Calculated properties

2H-WSe₂, P incorporated on the Se sublattice adjacent to a W vacancy, 2H phase, experimental lattice parameters, -1 charge state, Cs symmetry by HSE06 hybrid DFT (remark: the ground state's spin is unsure) -> bond length P-Se (at the defect) 2.309 Å
CoSi₂ (Fm-3m), P bound to the Co vacancy, P adjacent to 8 Si by RPBE on rescaled r²SCAN geometries (remark: not checked against measurements) -> binding energy of interstitial P to the vacancy (positive if they attract, without zero-point energy) 1.57 eV, binding energy of interstitial P to the vacancy (positive if they attract, with zero-point energy from r2SCAN) 1.58 eV
amorphous In-Ga mixed oxide with a molar In-to-Ga ratio of 1:1, Ga atom (bonded to 5 O; to 4 O without the defect; 3.60 Å from the defect) at an O vacancy holding one H (charge -1; as H on metal; the missing O was bonded to 3 In and 1 Ga; nearest metals Ga at 1.5 Å, In at 2.4 Å, In at 2.4 Å, In at 2.5 Å and Ga at 3.6 Å) by r2SCAN meta-GGA (remark: such values missed their lab check; a learned potential made the glass; it may ionize in a larger cell; metals trap two of the electrons, and in HSE06 such forms are almost never as stable as charge +1) -> quadrupole coupling C_Q of ⁷¹Ga 11.5 MHz, field-gradient asymmetry η 0.47
clean p(2×2)-reconstructed Si₀.₅Ge₀.₅(100) surface with asymmetric dimers, Mo atom (bonded to 2 O and 2 Cl, and to Ge of the surface) of intact adsorbed MoO2Cl2, adsorbed at a surface density of 0.82 × 10¹⁴ per cm² by r²SCAN ΔSCF on r²SCAN+rVV10 geometries (remark: its lab check passed, but had no case like this; one random arrangement of the alloy; its calibration, in a metal, may not carry over; at best metastable, as a reacted form is lower; less sure, as electrons probably drifted into a level that the hole pulls down; less sure for a transition metal in a compound) -> core-level Mo 3d5/2 binding energy (from the vacuum level of the adsorbate-free surface, calibrated to one measured line) 235.45 eV
clean 4H-SiC(11-20) after uptake of 7.5 HBr/nm², 1.07 nm² slab cell by r²SCAN+rVV10 (remark: from a provisional projection) -> mean H-C ICOHP (added H bonded to 1 C) -8.03 eV, mean H-C bond order ICOBI (added H bonded to 1 C) 0.86
amorphous In-Ga oxide (In:Ga = 1:2), In atom (with a share of the trapped electrons; neighbours O at 2.11, 2.13, 2.15, 2.56 and 2.64 Å; nearest metal Ga at 2.71 Å; 1.66 Å from the defect) at an O vacancy (charge 0; the missing O was bonded to 1 In and 2 Ga; nearest metals Ga at 1.6 Å, In at 1.7 Å, Ga at 1.9 Å, Ga at 3.0 Å and Ga at 3.4 Å) by r2SCAN meta-GGA (remark: such values missed their lab check, which had only other elements; a learned potential made the glass) -> quadrupole coupling C_Q of ¹¹⁵In 218 MHz, field-gradient asymmetry η 0.72
amorphous In-Ga-Zn oxide (In:Ga:Zn = 1:1:2), O atom (bonded to 1 In, 1 Ga and 2 Zn; 2.54 Å from the defect) at interstitial H (charge -1; as a hydroxyl; nearest metals Zn at 2.4 Å, In at 2.6 Å, In at 2.7 Å, Ga at 2.9 Å and Zn at 2.9 Å) by LAK on r²SCAN geometries (remark: such values missed their lab check; a learned potential made the glass; it may ionize in a larger cell; metals trap two of the electrons, and in HSE06 such forms are almost never as stable as charge +1; includes a lasting rearrangement of the glass) -> quadrupole coupling C_Q of ¹⁷O 2.40 MHz
Ta₂N (P-31m), Br bound to the Ta vacancy, Br adjacent to 7 Ta and 4 N by PBEsol on rescaled r²SCAN geometries (remark: not checked against measurements; the lowest interstitial has a host atom off its site, which may take a high barrier to reach; in the undisturbed crystal it would dissolve less, bind to vacancies more strongly and perhaps move faster; the small cell strains the interstitial, raising its energy) -> binding energy of interstitial Br to the vacancy (positive if they attract, without zero-point energy) 5.92 eV, binding energy of interstitial Br to the vacancy (positive if they attract, with zero-point energy from r2SCAN) 5.93 eV
the reaction HCOOH* → HCOO* + H* on Ir(211) precovered with 9.1 CO per nm², 1.09 nm² cell by harmonic transition-state theory on optB88-vdW//rev-vdW-DF2 (remark: the same calculation in rev-vdW-DF2 missed its lab check on clean surfaces' barriers) -> log10 of the forward rate constant in s⁻¹ (200 °C) 9.7, log10 of the forward rate constant in s⁻¹ (300 °C) 10.3, log10 of the forward rate constant in s⁻¹ (400 °C) 10.7, log10 of the backward rate constant in s⁻¹ (300 °C, per site at unit coverages) 5.4
cyclo[C(CH₃)(SiCl₃)CHCHCHCH]* → (MeCp)* + SiCl₃* on the Si-terminated HfSi(210) surface (axes b < c < a) by harmonic transition-state theory on optB88-vdW//rev-vdW-DF2 (remark: the same calculation in rev-vdW-DF2 missed its lab check on barriers) -> log10 of the forward rate constant in s⁻¹ (200 °C) 4.6, log10 of the forward rate constant in s⁻¹ (300 °C) 6.2, log10 of the forward rate constant in s⁻¹ (400 °C) 7.3, log10 of the backward rate constant in s⁻¹ (300 °C, per site at unit coverages) -14.9, log10 of the reaction probability per collision from the gas (300 °C) -2.2
bare wurtzite-type ZnO(10-10), band of the antisymmetric Hf-O stretch of O bonded to Hf and three Zn (mixed with the Zn-O stretch of O bonded to Hf and three Zn; one mode per cell) at the reacting site after the step HfCl4 → HfCl3* + Cl*, 1.3 nm² per periodic cell by DFT (PBEsol) (remark: such values missed their lab check in r2SCAN+rVV10; the product may have lower forms; less sure, as it couples to atoms that were held) -> harmonic wavenumber 526 cm-1
WC (P-6m2), WC-type, uniaxial tension along [2-1-13], other stress components relaxed by RPBE (remark: the same calculation in r2SCAN missed its lab check; in r2SCAN an instability sets in before the peak) -> ideal tensile strength (first peak of the true stress) 54.8 GPa
α-Al2O3 (R-3c), Ge on Al's site next to Si on Al's site, charge +1, spin 1/2, about C1 symmetry, nucleus: Al with 6 O at 1.84 to 2.00 Å, 3.43 Å from the atom with the most spin by PBEsol on HSE06 geometries (remark: this charge is never the stable one) -> quadrupole coupling eQVzz/h of ²⁷Al -3.29 MHz, net spin on the atom (in its Voronoi cell) 0.003 electrons
hydrolytic cleavage of the silicon–oxygen bond of the low-k organosilicate model compound Si(CH₃)₂(OH)-OH by H₃O⁺ in aqueous acid, explicit solvation by 3 further H2O, 1 mol dm⁻³ etchant, by an associative mechanism by ωB97M-V/C-PCM//B3LYP-D4 (remark: this method missed its lab check; probably too high, as the hydronium must stay beside the bond) -> Gibbs energy of the reactant complex relative to the separated reactants (25 °C) 25.7 kJ/mol, Gibbs energy of the intermediate relative to the separated reactants (adduct, 25 °C) 71.5 kJ/mol, Gibbs energy of the product complex relative to the separated reactants (25 °C) 25.0 kJ/mol
AlSc (Pm-3m), vacancy-mediated migration of Cu, Al-site substitutional–vacancy pair, vacancy also on the Al site by PBEsol on r²SCAN geometries (remark: not checked against measurements; the whole cell distorts, so it may depend on the cell's size; activation energies built on it missed their lab check) -> migration barrier (in all three dimensions) 2.62 eV, top of the highest hop in which the guest moves (above the lowest guest-vacancy pair) 2.62 eV
ZrN (Fm-3m), uniaxial tension along [111] superimposed on a constant hydrostatic pressure of 4 GPa, other stress components relaxed, stress and strain relative to the hydrostatic state by DFT (PBEsol) (remark: past the first instability in r2SCAN) -> true tensile stress (at 37.5% tensile strain) 96.3 GPa, true tensile stress (at 40% tensile strain) 98.0 GPa, true tensile stress (at 42.5% tensile strain) 98.5 GPa, true tensile stress (at 45% tensile strain) 97.7 GPa, true tensile stress (at 47.5% tensile strain) 95.5 GPa